First-principles data

low-density amorphous InGaZnO4 (4.75 g/cm³), O atom (bonded to 1 In, 1 Ga and 1 Zn; 2.65 Å from the defect) at interstitial H (charge -1; as H on metal; nearest metals Ga at 1.6 Å, Zn at 2.4 Å, Ga at 3.3 Å, Zn at 3.4 Å and Zn at 3.5 Å) | r²SCAN (remark: not checked against measurements; a learned potential made the glass; usually not the lowest form at this charge; without the cell's charged background, about 0.2 eV higher per unit of positive charge; with the core hole its sign may differ) | initial-state O 1s core-level binding energy shift relative to the O average in the defect-free film -0.37 eV | initial-state O 1s core-level binding energy shift relative to the same atom in the defect-free structure -0.03 eV
amorphous In-Zn oxide (In:Zn = 1:3), O atom (bonded to 4 Zn; 3.33 Å from the defect) at an O vacancy holding one H (charge -1; as H on metal; the missing O was bonded to 1 In and 3 Zn; nearest metals Zn at 1.5 Å, Zn at 1.7 Å, Zn at 1.8 Å, Zn at 2.6 Å and Zn at 2.9 Å) | r²SCAN (remark: not checked against measurements; a learned potential made the glass; metals trap two of the electrons, and in HSE06 such forms are almost never as stable as charge +1; without the cell's charged background, about 0.2 eV higher per unit of positive charge; with the core hole its sign may differ) | initial-state O 1s core-level binding energy shift relative to the O average in the defect-free film -0.28 eV | initial-state O 1s core-level binding energy shift relative to the same atom in the defect-free structure 0.08 eV
amorphous In-Zn oxide (In:Zn = 1:1), O atom (bonded to 3 In and 1 Zn; 3.04 Å from the defect) at an O vacancy holding two H (charge 0; as two H on metals; the missing O was bonded to 2 In and 1 Zn; nearest metals Zn at 1.9 Å, In at 2.0 Å, In at 2.1 Å, In at 3.1 Å and In at 3.4 Å) | r²SCAN (remark: not checked against measurements; a learned potential made the glass; includes a lasting rearrangement of the glass; with the core hole its sign may differ) | initial-state O 1s core-level binding energy shift relative to the O average in the defect-free film -0.07 eV | initial-state O 1s core-level binding energy shift relative to the same atom in the defect-free structure -0.04 eV
amorphous In-Ga oxide (In:Ga = 1:1), O atom (bonded to 1 In and 2 Ga; 2.86 Å from the defect) at an O vacancy (charge 0; the missing O was bonded to 1 In and 3 Ga; nearest metals In at 1.5 Å, Ga at 1.6 Å, Ga at 2.7 Å, Ga at 2.7 Å and Ga at 3.1 Å) | r²SCAN (remark: not checked against measurements; a learned potential made the glass; includes a lasting rearrangement of the glass; with the core hole its sign may differ) | initial-state O 1s core-level binding energy shift relative to the O average in the defect-free film 0.07 eV | initial-state O 1s core-level binding energy shift relative to the same atom in the defect-free structure 0.22 eV
amorphous In-Ga-Zn oxide (In:Ga:Zn = 1:1:4), O atom (bonded to 2 In and 2 Zn; 3.05 Å from the defect) at an O vacancy (charge +2; the missing O was bonded to 1 In, 1 Ga and 1 Zn; nearest metals In at 2.2 Å, Zn at 2.3 Å, Ga at 2.8 Å, Zn at 3.1 Å and Zn at 3.4 Å) | r²SCAN (remark: not checked against measurements; a learned potential made the glass; without the cell's charged background, about 0.2 eV higher per unit of positive charge; with the core hole its sign may differ) | initial-state O 1s core-level binding energy shift relative to the O average in the defect-free film 0.61 eV | initial-state O 1s core-level binding energy shift relative to the same atom in the defect-free structure 0.29 eV
amorphous In-Ga-Zn oxide (In:Ga:Zn = 1:3:2), O atom (bonded to 2 Ga and 1 Zn; 2.66 Å from the defect) at an O vacancy (charge 0; the missing O was bonded to 3 Ga; nearest metals Ga at 1.4 Å, Ga at 1.6 Å, Ga at 3.3 Å, Zn at 3.3 Å and Zn at 3.3 Å) | r²SCAN (remark: not checked against measurements; a learned potential made the glass; with the core hole its sign may differ) | initial-state O 1s core-level binding energy shift relative to the O average in the defect-free film -0.06 eV | initial-state O 1s core-level binding energy shift relative to the same atom in the defect-free structure -0.11 eV
amorphous In-Ga-Zn oxide (In:Ga:Zn = 10:1:1), O atom (bonded to 4 In; 3.53 Å from the defect) at interstitial H (charge +1; as a hydroxyl; nearest metals In at 2.5 Å, In at 2.6 Å, In at 2.6 Å, In at 2.9 Å and In at 3.1 Å) | r²SCAN (remark: not checked against measurements; a learned potential made the glass; without the cell's charged background, about 0.2 eV higher per unit of positive charge; with the core hole its sign may differ) | initial-state O 1s core-level binding energy shift relative to the O average in the defect-free film 0.35 eV | initial-state O 1s core-level binding energy shift relative to the same atom in the defect-free structure -0.17 eV
a-InGaZnO (In:Ga:Zn = 1:2:1), O atom (bonded to 1 In and 2 Ga; 3.56 Å from the defect) at an O vacancy (charge 0; the missing O was bonded to 1 In and 2 Ga; nearest metals In at 1.6 Å, Ga at 1.7 Å, Ga at 2.9 Å, In at 3.1 Å and Zn at 3.4 Å) | r²SCAN (remark: not checked against measurements; a learned potential made the glass; includes a lasting rearrangement of the glass; with the core hole its sign may differ) | initial-state O 1s core-level binding energy shift relative to the O average in the defect-free film 0.13 eV | initial-state O 1s core-level binding energy shift relative to the same atom in the defect-free structure -0.09 eV
Ga-Zn-O in the amorphous phase (Ga:Zn at. ratio 2:1), O atom (bonded to 3 Ga; 3.86 Å from the defect) at interstitial H (charge +1; as a hydroxyl; nearest metals Ga at 2.4 Å, Zn at 2.5 Å, Zn at 2.5 Å, Ga at 2.7 Å and Ga at 2.8 Å) | r²SCAN (remark: not checked against measurements; a learned potential made the glass; without the cell's charged background, about 0.2 eV higher per unit of positive charge; with the core hole its sign may differ) | initial-state O 1s core-level binding energy shift relative to the O average in the defect-free film 0.36 eV | initial-state O 1s core-level binding energy shift relative to the same atom in the defect-free structure 0.04 eV
amorphous In-Ga-Zn oxide (In:Ga:Zn = 5:1:3), O atom (of a hydroxyl; neighbours Zn at 2.00 Å (which has 3 O), Zn at 2.11 Å (4 O), Zn at 2.16 Å (5 O); H at 0.991 Å; 0.99 Å from the defect) at interstitial H (charge -1; as a hydroxyl; nearest metals Zn at 2.3 Å, Zn at 2.6 Å, Zn at 2.6 Å, In at 2.7 Å and Ga at 3.0 Å) | r²SCAN (remark: not checked against measurements; a learned potential made the glass; it may ionize in a larger cell; metals trap two of the electrons, and in HSE06 such forms are almost never as stable as charge +1; without the cell's charged background, about 0.2 eV higher per unit of positive charge; with the core hole its sign may differ) | initial-state O 1s core-level binding energy shift relative to the O average in the defect-free film 0.45 eV | initial-state O 1s core-level binding energy shift relative to the same atom in the defect-free structure 0.35 eV
a-InGaZnO (In:Ga:Zn = 2:1:3), O atom (bonded to 1 In, 1 Ga and 2 Zn; 2.77 Å from the defect) at an O vacancy holding one H (charge +1; as H on metal; the missing O was bonded to 1 In, 2 Ga and 1 Zn; nearest metals Ga at 1.8 Å, Zn at 2.0 Å, Ga at 2.3 Å, In at 2.6 Å and In at 3.3 Å) | r²SCAN (remark: not checked against measurements; a learned potential made the glass; without the cell's charged background, about 0.2 eV higher per unit of positive charge; with the core hole its sign may differ) | initial-state O 1s core-level binding energy shift relative to the O average in the defect-free film 0.20 eV | initial-state O 1s core-level binding energy shift relative to the same atom in the defect-free structure -0.11 eV
In-Ga-O in the amorphous phase (In:Ga at. ratio 2:1), O atom (bonded to 3 In; 3.70 Å from the defect) at interstitial H (charge +1; as a hydroxyl; nearest metals Ga at 2.4 Å, In at 2.4 Å, Ga at 2.6 Å, Ga at 2.6 Å and In at 2.8 Å) | r²SCAN (remark: not checked against measurements; a learned potential made the glass; includes a lasting rearrangement of the glass; without the cell's charged background, about 0.2 eV higher per unit of positive charge; with the core hole its sign may differ) | initial-state O 1s core-level binding energy shift relative to the O average in the defect-free film 0.14 eV | initial-state O 1s core-level binding energy shift relative to the same atom in the defect-free structure 0.03 eV
amorphous In-Ga-Zn oxide (In:Ga:Zn = 2:1:2), O atom (bonded to 2 In and 1 Zn; 3.79 Å from the defect) at interstitial H (charge -1; as H on metal; nearest metals Zn at 1.8 Å, In at 1.9 Å, Zn at 2.4 Å, In at 3.3 Å and Zn at 3.4 Å) | r²SCAN (remark: not checked against measurements; a learned potential made the glass; usually not the lowest form at this charge; without the cell's charged background, about 0.2 eV higher per unit of positive charge; with the core hole its sign may differ) | initial-state O 1s core-level binding energy shift relative to the O average in the defect-free film -0.99 eV | initial-state O 1s core-level binding energy shift relative to the same atom in the defect-free structure -0.18 eV
a-InGaZnO (In:Ga:Zn = 2:2:1), O atom (bonded to 1 In, 1 Ga and 1 Zn; 3.85 Å from the defect) at interstitial H (charge +1; as a hydroxyl; nearest metals In at 2.3 Å, In at 2.6 Å, In at 2.7 Å, In at 2.7 Å and Ga at 3.0 Å) | r²SCAN (remark: not checked against measurements; a learned potential made the glass; includes a lasting rearrangement of the glass; without the cell's charged background, about 0.2 eV higher per unit of positive charge; with the core hole its sign may differ) | initial-state O 1s core-level binding energy shift relative to the O average in the defect-free film -0.70 eV | initial-state O 1s core-level binding energy shift relative to the same atom in the defect-free structure -0.08 eV
a-InGaZnO (In:Ga:Zn = 3:1:2), O atom (bonded to 2 In and 1 Ga; 3.04 Å from the defect) at an O vacancy holding one H (charge -1; as H on metal; the missing O was bonded to 4 In; nearest metals In at 1.9 Å, In at 2.0 Å, In at 2.3 Å, In at 2.3 Å and Ga at 3.5 Å) | r²SCAN (remark: not checked against measurements; a learned potential made the glass; metals trap two of the electrons, and in HSE06 such forms are almost never as stable as charge +1; without the cell's charged background, about 0.2 eV higher per unit of positive charge; with the core hole its sign may differ) | initial-state O 1s core-level binding energy shift relative to the O average in the defect-free film -0.03 eV | initial-state O 1s core-level binding energy shift relative to the same atom in the defect-free structure -0.11 eV
In-Ga-O in the amorphous phase (In:Ga at. ratio 3:1), O atom (bonded to 3 In; to 4 In without the defect; 2.69 Å from the defect) at an O vacancy holding one H (charge +1; as H on metal; the missing O was bonded to 3 In and 1 Ga; nearest metals In at 2.1 Å, In at 2.4 Å, In at 2.5 Å, Ga at 3.2 Å and Ga at 3.4 Å) | r²SCAN (remark: not checked against measurements; a learned potential made the glass; includes a lasting rearrangement of the glass; without the cell's charged background, about 0.2 eV higher per unit of positive charge; with the core hole its sign may differ) | initial-state O 1s core-level binding energy shift relative to the O average in the defect-free film -0.19 eV | initial-state O 1s core-level binding energy shift relative to the same atom in the defect-free structure -0.28 eV
a-InGaZnO (In:Ga:Zn = 1:3:6), O atom (bonded to 4 Zn; 3.68 Å from the defect) at an O vacancy (charge 0; the missing O was bonded to 1 Ga and 3 Zn; nearest metals Ga at 1.6 Å, Zn at 1.6 Å, Zn at 1.9 Å, Zn at 2.5 Å and Zn at 3.3 Å) | r²SCAN (remark: not checked against measurements; a learned potential made the glass; with the core hole its sign may differ) | initial-state O 1s core-level binding energy shift relative to the O average in the defect-free film -0.14 eV | initial-state O 1s core-level binding energy shift relative to the same atom in the defect-free structure 0.07 eV
In-Ga-O in the amorphous phase (In:Ga at. ratio 1:5), O atom (bonded to 3 Ga; 2.65 Å from the defect) at an O vacancy holding one H (charge +1; as H on metal; the missing O was bonded to 3 Ga; nearest metals Ga at 1.9 Å, Ga at 2.1 Å, Ga at 2.3 Å, In at 3.0 Å and Ga at 3.4 Å) | r²SCAN (remark: not checked against measurements; a learned potential made the glass; without the cell's charged background, about 0.2 eV higher per unit of positive charge; with the core hole its sign may differ) | initial-state O 1s core-level binding energy shift relative to the O average in the defect-free film 0.60 eV | initial-state O 1s core-level binding energy shift relative to the same atom in the defect-free structure 0.09 eV
amorphous In-Ga-Zn oxide (In:Ga:Zn = 3:1:1), O atom (bonded to 2 In and 1 Ga; 3.92 Å from the defect) at interstitial H (charge +1; as a hydroxyl; nearest metals In at 2.6 Å, In at 2.6 Å, In at 3.0 Å, Ga at 3.2 Å and In at 3.8 Å) | r²SCAN (remark: not checked against measurements; a learned potential made the glass; without the cell's charged background, about 0.2 eV higher per unit of positive charge; with the core hole its sign may differ) | initial-state O 1s core-level binding energy shift relative to the O average in the defect-free film 0.01 eV | initial-state O 1s core-level binding energy shift relative to the same atom in the defect-free structure 0.13 eV
Ga-Zn-O in the amorphous phase (Ga:Zn at. ratio 1:2), O atom (bonded to 2 Ga and 1 Zn; 2.70 Å from the defect) at interstitial H (charge +1; as a hydroxyl; nearest metals Ga at 2.4 Å, Zn at 2.5 Å, Zn at 2.5 Å, Zn at 2.6 Å and Zn at 2.8 Å) | r²SCAN (remark: not checked against measurements; a learned potential made the glass; includes a lasting rearrangement of the glass; without the cell's charged background, about 0.2 eV higher per unit of positive charge; with the core hole its sign may differ) | initial-state O 1s core-level binding energy shift relative to the O average in the defect-free film 0.48 eV | initial-state O 1s core-level binding energy shift relative to the same atom in the defect-free structure 0.19 eV
amorphous In-Ga-Zn oxide (In:Ga:Zn = 2:1:1), O atom (bonded to 1 In, 1 Ga and 2 Zn; 3.61 Å from the defect) at interstitial H (charge +1; as a hydroxyl; nearest metals Zn at 2.3 Å, Zn at 2.3 Å, In at 2.6 Å, Ga at 2.8 Å and In at 3.0 Å) | r²SCAN (remark: not checked against measurements; a learned potential made the glass; without the cell's charged background, about 0.2 eV higher per unit of positive charge; with the core hole its sign may differ) | initial-state O 1s core-level binding energy shift relative to the O average in the defect-free film 0.71 eV | initial-state O 1s core-level binding energy shift relative to the same atom in the defect-free structure 0.15 eV
In-Zn-O in the amorphous phase (In:Zn at. ratio 5:1), O atom (bonded to 2 In and 2 Zn; 3.85 Å from the defect) at interstitial H (charge -1; as H on metal; nearest metals In at 1.9 Å, In at 2.0 Å, In at 2.2 Å, In at 3.2 Å and Zn at 3.3 Å) | r²SCAN (remark: not checked against measurements; a learned potential made the glass; usually not the lowest form at this charge; without the cell's charged background, about 0.2 eV higher per unit of positive charge; with the core hole its sign may differ) | initial-state O 1s core-level binding energy shift relative to the O average in the defect-free film -0.17 eV | initial-state O 1s core-level binding energy shift relative to the same atom in the defect-free structure -0.24 eV
amorphous In-Ga-Zn oxide (In:Ga:Zn = 1:1:2), O atom (bonded to 1 In, 1 Ga and 2 Zn; 3.93 Å from the defect) at an O vacancy holding one H (charge +1; as H on metal; the missing O was bonded to 1 In, 1 Ga and 2 Zn; nearest metals Zn at 1.6 Å, In at 2.0 Å, Ga at 2.5 Å, Zn at 3.1 Å and Zn at 3.3 Å) | r²SCAN (remark: not checked against measurements; a learned potential made the glass; includes a lasting rearrangement of the glass; without the cell's charged background, about 0.2 eV higher per unit of positive charge; with the core hole its sign may differ) | initial-state O 1s core-level binding energy shift relative to the O average in the defect-free film -0.06 eV | initial-state O 1s core-level binding energy shift relative to the same atom in the defect-free structure 0.05 eV
La-doped HfO2/SiO2 gate stack on Si(001), model's only O atom bonded to two Si and one Hf in the amorphous SiO2 on the channel's upper face in a stack | PBEsol on HSE06 geometries (remark: atoms' shifts narrowly missed their lab check; one small model of the interface) | initial-state O 1s binding-energy shift (relative to the mean line inside the amorphous SiO2 on the channel's upper face) 0.28 eV
a-InGaZnO (In:Ga:Zn = 4:1:1), O atom (bonded to 3 In and 1 Ga; 2.63 Å from the defect) at interstitial H (charge -1; as a hydroxyl; nearest metals Zn at 2.3 Å, In at 2.5 Å, In at 2.6 Å, In at 2.6 Å and In at 2.8 Å) | r²SCAN (remark: not checked against measurements; a learned potential made the glass; it may ionize in a larger cell; metals trap two of the electrons, and in HSE06 such forms are almost never as stable as charge +1; without the cell's charged background, about 0.2 eV higher per unit of positive charge; with the core hole its sign may differ) | initial-state O 1s core-level binding energy shift relative to the O average in the defect-free film -0.01 eV | initial-state O 1s core-level binding energy shift relative to the same atom in the defect-free structure -0.06 eV
In-Zn-O in the amorphous phase (In:Zn at. ratio 2:1), O atom (bonded to 3 In and 1 Zn; 3.14 Å from the defect) at interstitial H (charge -1; as a hydroxyl; nearest metals In at 2.6 Å, Zn at 2.7 Å, In at 2.7 Å, In at 2.7 Å and Zn at 2.8 Å) | r²SCAN (remark: not checked against measurements; a learned potential made the glass; it may ionize in a larger cell; metals trap two of the electrons, and in HSE06 such forms are almost never as stable as charge +1; without the cell's charged background, about 0.2 eV higher per unit of positive charge; with the core hole its sign may differ) | initial-state O 1s core-level binding energy shift relative to the O average in the defect-free film -0.20 eV | initial-state O 1s core-level binding energy shift relative to the same atom in the defect-free structure -0.03 eV